1. trigonal Mg$_2$SnZn$_3$S$_3$Se$_3$ (space group P31m, trigonal), (10-10) slab, 6.0 Å film: r2SCAN meta-GGA conduction band minimum below the vacuum level 3.52 eV